HfRuTaO₇ [P2₁/c]
functional: r²SCAN+rVV10
maximum magnetic moment on an individual atom: 1.39 μ_B
energy of the lowest non-ferromagnetic order relative to the ferromagnetic state: -135 meV per magnetic atom

MoBe₁₂ [I4/mmm]
functional: the RPA on formation and cohesion (on r²SCAN's orbitals)
RPA-calculated E_form: -0.12 eV atom⁻¹
cohesive energy E_coh from ACFDT-RPA: 3.56 eV atom⁻¹

BeZnSnAs₂Po [P3m1]
functional: r²SCAN+rVV10
formation energy per atom: -0.2 eV atom⁻¹

RuIr₃O₈ [Immm]
functional: DFT-r2SCAN
formation energy per atom: -1.0 eV atom⁻¹

Ca₂CuCoN₂ [Pmmm]
functional: DFT-r2SCAN
crystallographic density D_x: 4.25 g/cm^3
energy above the convex hull of competing phases: 6 meV per atom
E_coh: 4.41 eV atom⁻¹

AlSnAsO₄ [Pnnm], no spin
functional: r²SCAN+rVV10
volume: 13 Å³ per atom

ErCrCoSi₂ [Cmme]
functional: DFT-r2SCAN
remark: 4f moments left out; the magnetic order is undecided
maximum magnetic moment on an individual atom: 2.75 μ_B
magnetisation μ_0M: 0.05 T
magnitude of the spin polarisation of the Fermi-level density of states: 24 %
energy of the lowest non-ferromagnetic order relative to the ferromagnetic state: -82 meV per magnetic atom

LaSc₂NbS₆ [P2₁/c]
functional: r²SCAN+rVV10
computed smallest valence-to-conduction band separation at the same k-point: 0.58 eV

Sr₂AgGe [Amm2]
functional: r²SCAN+rVV10
K_0: 36 GPa

FePtAl2 [Fm-3m]
functional: DFT-r2SCAN
maximum magnetic moment on an individual atom: 1.76 μ_B
magnetisation μ_0M: 0.00 T
magnitude of the spin polarisation of the Fermi-level density of states: 0.00 %
energy of the lowest non-ferromagnetic order relative to the ferromagnetic state: -153 meV per magnetic atom

Mo₂O₂BrCl₅ [P2₁], double counting: following, bands: pbesol, kelvin: 600
functional: PBEsol+DMFT at 600 K
relative spectral weight of the magnetic ions at the poorer edge of that gap: 63 %

AgGeSb2 [Pm], no spin
functional: r²SCAN+rVV10
crystallographic density D_x: 6.92 g/cm^3
E_coh: 3.15 eV atom⁻¹
density of states at the Fermi energy: 0.252 per eV per atom